Computed values

A substitutional Al impurity at the C site (Al_C) in 4H-SiC [P6_3mc] (lattice site of multiplicity 2 and Wyckoff letter b, bonded to 4 Si, bond lengths averaging 1.88 Å) was studied in DD-RSH-CAM (remark: a charge may not be stable; an unsure finite-size correction; this method missed its lab check), where its (4+/5+) level relative to the valence band maximum equals 0.22 eV and its (4+/5+) level's depth below the conduction band minimum equals 3.11 eV. Within r²SCAN+rVV10+SOC, h-BN (monolayer, free-standing), defect: Cr_N (remark: such values missed their lab check) is found to have a (+/2+) level relative to the valence band maximum of -1.35 eV, a CTL (+2/+1) w.r.t. vacuum of -7.39 eV, a (0/+) level relative to the valence band maximum of 1.08 eV, a CTL (+1/0) w.r.t. vacuum of -4.96 eV, a (-/0) level relative to the valence band maximum of 3.95 eV and a CTL (0/-1) w.r.t. vacuum of -2.09 eV. Within DFT-HSE06, a C interstitial (C_i) in zinc-blende SiGe (chemically ordered alloy, total spin moment of 0 μ_B in the 0 charge state and 1 μ_B in the -1 charge state) is found to have a (-/0) level relative to the valence band maximum of 0.86 eV and a (-/0) level's depth below the conduction band minimum of 0.23 eV. Within DFT-HSE06, Ru on In's site in In3AlAs4 [P-43m] (an ordered alloy) (remark: spin-orbit coupling matters here, and is left out; less sure for a partly filled d or f shell; a lower state may be missing; a charge may not be stable) is found to have a (-/0) level relative to the valence band maximum of 1.01 eV and a (-/0) level's depth below the conduction band minimum of 0.03 eV. interstitial O in amorphous In-Ga-Zn oxide (In:Ga:Zn = 2:3:1) (at a site where it rests at charge 0 as a peroxide ion, with O bonded to Ga at 1.93 Å, In at 2.18 Å, In at 2.41 Å, and O bonded to Ga at 2.04 Å, Ga at 2.25 Å) was studied in DFT-HSE06 (remark: a learned potential made the glass; not checked against measurements, and a related check on crystals missed; one site in one model), where its (2-/0) level relative to the valence band maximum equals 1.53 eV. Within G0W0@r²SCAN + r²SCAN relaxation energies, a substitutional Sn impurity at the Zr site (Sn_Zr) in t-ZrO2 (remark: the host's gap may be too narrow; the carriers probably lie mostly on the host's atoms; not converged with the cell's size; not checked against measurements) is found to have a (2-/0) level relative to the valence band maximum of 4.53 eV. Within G0W0@r²SCAN + r²SCAN relaxation energies, interstitial P in ScAl7N8 [Cm] (an ordered alloy) (remark: a lower state may be missing; the host's gap may be too narrow; not converged with the cell's size; not checked against measurements) is found to have a (-/0) level relative to the valence band maximum of 3.80 eV. Se-site Al in free-standing 2H-MoSe2 single layer was studied in DFT-HSE06 (remark: such values missed their lab check), where its (0/+) level relative to the valence band maximum equals 0.12 eV, its (0/+) level's depth below the conduction band minimum equals 1.86 eV, its CTL (+1/0) w.r.t. vacuum equals -5.60 eV, its (-/0) level relative to the valence band maximum equals 1.03 eV, its (-/0) level's depth below the conduction band minimum equals 0.94 eV and its CTL (0/-1) w.r.t. vacuum equals -4.69 eV. Within DFT-HSE06, B on O's site in hexagonal La2O3 [P-3m1] (on the 1a site with 6 La + 6 O neighbours at a mean 2.94 Å) (remark: r2SCAN misplaces the host's 4f levels; an unsure finite-size correction; the host's gap may be too narrow) is found to have a (3+/5+) level relative to the valence band maximum of 3.52 eV and a (3+/5+) level's depth below the conduction band minimum of 1.75 eV. A substitutional Ru impurity at the Al site (Ru_Al) in AlN (lowest-energy configuration for each charge state) was studied in DFT-HSE06 (remark: not checked against measurements), where its (0/+) level relative to the valence band maximum equals 2.78 eV, its pressure dependence of the (+1/0) level above EV, d(ET − EV)/dP equals 6 meV/GPa and its d(EC − ET)/dp, +1/0 level equals 38 meV/GPa. Within DD-r²SCAN, a substitutional Ni impurity at the Ga site (Ni_Ga) in β-Ga2O3 [C2/m] (gallium site having 6 oxygen neighbours, mean distance 2.00 Å, excess of spin-up over spin-down worth 1 μB at charge 0 and 2 μB at charge -1) is found to have a (-/0) level relative to the valence band maximum of 2.02 eV and a (-/0) level's depth below the conduction band minimum of 3.52 eV. Within DFT-r2SCAN, a C interstitial (C_i) in β-Si3N4 (spin state with total moment 1 μB for defect charge +1 and 2 μB for defect charge 0, metastable form of the defect at charge 0) (remark: this method missed its lab check) is found to have a (0/+) level relative to the valence band maximum of 2.27 eV and a (0/+) level's depth below the conduction band minimum of 2.72 eV. A substitutional Nb impurity at the Hf site (Nb_Hf) in monoclinic HfO2 (net magnetization 1 μB (q = 0), 2 μB (q = -1)) was studied in DD-r²SCAN, where its (-/0) level relative to the valence band maximum equals 4.87 eV and its (-/0) level's depth below the conduction band minimum equals 1.71 eV. Within DD-RSH-CAM, a Mo interstitial (Mo_i) in GaN (remark: a lower state may be missing; less sure for a partly filled d or f shell; a charge may not be stable; an unsure finite-size correction; this method missed its lab check) is found to have a (4+/5+) level relative to the valence band maximum of 0.18 eV and a (4+/5+) level's depth below the conduction band minimum of 3.46 eV. Within DD-RSH-CAM, a substitutional C impurity at the Hf site (C_Hf) in HfZrO4 [Cmmm] is found to have a (0/+) level relative to the valence band maximum of 1.68 eV, a (0/+) level's depth below the conduction band minimum of 4.77 eV, a (2-/0) level relative to the valence band maximum of 5.16 eV and a (2-/0) level's depth below the conduction band minimum of 1.30 eV. Within DD-RSH-CAM, an Al interstitial (Al_i) in HfSiO4 [I4_1/amd] (remark: a lower state may be missing; the guest may have taken a host atom's site; this method missed its lab check) is found to have a (-/+) level relative to the valence band maximum of 6.81 eV and a (-/+) level's depth below the conduction band minimum of 2.05 eV.